Q: What does GGA-PBEsol give for a neutral Ir vacancy (V_Ir) in AlIr2HfSr (I-4m2) (25 atoms per supercell, pure elements as reference)?
A: The E_f is 2.60 eV.

Q: What does GGA-PBEsol give for a neutral Ge-on-Sc antisite (Ge_Sc) (site 3 of 3) in Sc5GeSe5 (P-1) (33 atoms per supercell, pure elements as reference) (remark: doubtful: it relaxed to a cell whose proportions differ from the given one's by over 8%)?
A: The E_f is 3.56 eV.

Q: What does r²SCAN+SOC give for a neutral Se vacancy (V_Se) (next to 1 Pb and 5 Sn) in Sn4PbSe5 (C2/m) (30 atoms per supercell, pure elements as reference) (remark: doubtful: it includes the strain energy of another functional's geometry)?
A: The E_f is 2.14 eV.

Task: estimate the r²SCAN+D3(BJ)-ATM result for a neutral Cu interstitial defect (Cu_i) in AsNbO4 (P-1) (36 atoms per supercell, pure elements as reference) (remark: doubtful: it includes the strain energy of another functional's geometry).
Answer: E_f 1.85 eV

Task: estimate the OFR2 result for a neutral Al-on-Ir antisite (Al_Ir) in Al4Cu2AgIr (P3m1) (32 atoms per supercell, pure elements as reference) (remark: doubtful: it includes the strain energy of another functional's geometry).
Answer: E_f 3.11 eV

Q: What does GGA-PBEsol give for a neutral Ga-on-As antisite (Ga_As) (site 7 of 8) in Al3GaAs4 (P3m1) (64 atoms per supercell, pure elements as reference) (remark: doubtful)?
A: The E_f is 2.63 eV.

Task: estimate the MACE-MPA-0 (machine-learned potential) result for a neutral native Pt interstitial (Pt_i) in PtSnTiS6 (Cm) (27 atoms per supercell, pure elements as reference) (remark: doubtful: it includes the strain energy of another functional's geometry).
Answer: E_f 0.31 eV

Task: estimate the mBEEF result for a neutral Ge vacancy (V_Ge) in Pd2Ge (I4/mmm) (supercell of 24 atoms, under palladium-rich conditions) (remark: doubtful: it includes the strain energy of another functional's geometry).
Answer: E_f 0.69 eV

Q: What does GGA-PBEsol give for a neutral native Se interstitial (Se_i) in Zn3HgSSe3 (P1) (32 atoms per supercell, pure elements as reference)?
A: The E_f is 1.86 eV.

Q: What does GGA-PBEsol give for a neutral As vacancy (V_As) in NaCl-type InAs (supercell of 32 atoms, under arsenic-rich conditions) (remark: doubtful)?
A: The E_f is -0.05 eV.

Task: estimate the GGA-PBEsol result for a neutral Zn-on-Hf antisite (next to 8 Zn) in Hf4IrZn3 (Pmmm) (32-atom cell, from the pure elements).
Answer: E_f 0.51 eV

Q: What does PET-OMat-S (machine-learned potential) give for a neutral Mg vacancy in MgNiIn5 (P4/mmm) (28-atom cell, from the pure elements)?
A: The E_f is 0.14 eV.

Q: What does r²SCAN give for a neutral Al-on-Sn antisite (Al_Sn) in SnAlPt5 (P4/mmm) (28 atoms per supercell, pure elements as reference)?
A: The E_f is -1.11 eV.

Task: estimate the r²SCAN+SOC result for a neutral Al interstitial in Sr2Pd3AlSi4 (P-4m2) (30-atom cell, from the pure elements) (remark: doubtful: it includes the strain energy of another functional's geometry).
Answer: E_f 1.57 eV

Task: estimate the SevenNet-0 (machine-learned potential) result for a neutral Pd-on-Sn antisite (Pd_Sn) (site 2 of 2) in Sn3Pd12Ti (P4/mmm) (32 atoms per supercell, pure elements as reference).
Answer: E_f 1.68 eV

Task: estimate the GGA-PBEsol result for a neutral Sr interstitial in SrRuCoO6 (P312) (27-atom cell, from the pure elements) (remark: doubtful).
Answer: E_f -3.35 eV

Q: What does PET-MAD-S 1.6 (machine-learned potential) give for a neutral Al-on-Nb antisite (Al_Nb) in Nb2AlTiC4 (P-1) (32 atoms per supercell, pure elements as reference)?
A: The E_f is 2.17 eV.

Task: estimate the r²SCAN result for a neutral Ti vacancy (V_Ti) in AlCo5NbTi (P4/mmm) (32 atoms per supercell, pure elements as reference).
Answer: E_f 2.66 eV

Task: estimate the GGA-PBEsol result for a neutral Hf vacancy (V_Hf) in Ti4HfC5 (I4/m) (40 atoms per supercell, pure elements as reference).
Answer: E_f 9.15 eV

Task: estimate the HSE06 result for a neutral O interstitial in CaPbTi2O6 (Amm2) (40-atom cell, from the pure elements) (remark: doubtful: it includes the strain energy of another functional's geometry).
Answer: E_f 1.40 eV

Task: estimate the PET-OMAD-S (machine-learned potential) result for a neutral Al-on-Si antisite in NaAlSi (P4/nmm) (24-atom cell, from the pure elements).
Answer: E_f 0.84 eV

Q: What does r²SCAN give for a neutral N vacancy (Vac_N) (site 2 of 4) in V2Ti3CN4 (I4mm) (50 atoms per supercell, pure elements as reference)?
A: The E_f is 2.63 eV.

Task: estimate the PET-MAD-S 1.6 (machine-learned potential) result for a neutral Hf vacancy (V_Hf) in AlAuHf (P31m) (27 atoms per supercell, pure elements as reference).
Answer: E_f 2.38 eV

Q: What does AM05 give for a neutral S vacancy (V_S) in Zn6S2Se3Te (P-4m2) (24 atoms per supercell, pure elements as reference) (remark: doubtful: it includes the strain energy of another functional's geometry)?
A: The E_f is 3.46 eV.